## A-lanthanum oxide, Ti substituting for La (Ti(La)), charge +2, spin 1/2, about Cs symmetry, nucleus: La with 7 O at 2.31 to 2.69 Å, 2.67 Å from the atom with the most spin
DD-PBE0 on HSE06 geometries results
remark: the isotropic part lacks core polarization
¹³⁹La isotropic hyperfine coupling constant: -5.17 MHz
b(¹³⁹La) (A∥ = a_iso + 2b): 27.3 MHz